CaLaCrSnO₆ (Pc) | r²SCAN+U | m_e* (DOS): 1.1 m0 | 300 K effective density of conduction-band states N_C: 3e+19 per cm³ | separation between the lowest conduction band and the next one of the same spin: 0.00 eV | exchange splitting between the conduction band minima of the two spin channels: 0.64 eV | hole effective mass: 3.1 m0 | density of states effective mass of holes: 3.1 m0
BiAlO₄ (Cmmm) | DFT-r2SCAN | hole effective mass along the a axis: 1.2 m0 | m_h* along b: 1.7 m0 | m_h* (∥ c): 1.8 m0
Ta2NbAu (P4/mmm) | DFT-r2SCAN | tantalum 5d occupation number per atom: 4.0 | mean energy of the filled tantalum 5d states measured from the Fermi level: -2.15 eV | niobium 4d occupation number per atom: 4.4 | mean energy of the filled niobium 4d states measured from the Fermi level: -1.97 eV | gold 5d occupation number per atom: 9.4 | mean energy of the filled gold 5d states measured from the Fermi level: -5.53 eV
HfP2O7 (P21/c) | r²SCAN shifted to the HSE06 gap | refractive index in the long-wavelength limit: 1.60 | electronic part of the relative permittivity (ε_el): 2.56 | refractive index at 589 nm: 1.61 | Δn (long-wavelength limit): 0.016 | double refraction for 589 nm light: 0.018 | Abbe number V_d: 61